First-principles data

With r2SCAN meta-GGA, we obtain for rhombohedral Mg13GeO12 (space group R-3m) a bulk modulus of 148 GPa.
Calculations on orthorhombic KHf2Zr4As3Te6 (space group Amm2) with r2SCAN meta-GGA yield an enthalpy of formation of -1.2 eV/atom.
Calculations on the (102) face of tetragonal LiBe2InTe4 (space group I-4) with r²SCAN+rVV10 yield a surface formation energy of 0.5 J/m^2.
Calculations on Mg5Pt5Sb (space group P3m1) with r²SCAN+rVV10 yield a mean atomic volume of 17 A^3/atom.
Calculations on rhombohedral CaSnN2 (space group R-3m) with HSEsol yield a magnetic moment per atom of 0.0 μB/atom.
Calculations on triclinic La3Ga2AlCr2O12 (space group P1) with r2SCAN meta-GGA yield a magnetic moment per atom of 0.0 μB/atom.
Calculations on the (101) face of orthorhombic Sc3Os3Ge2B (space group Pnma) with r2SCAN meta-GGA yield a surface formation energy of 1.6 J/m^2.
Calculations on hexagonal NbGaAl4 (space group P6322) with r2SCAN meta-GGA yield a theoretical density of 4.65 g/cm³, a decomposition energy ΔE_d (compound minus competing phases) of 153 meV per atom, a cohesion energy of 4.11 eV/atom and a total density of states (TDOS) at E_F of 0.71 per eV per atom.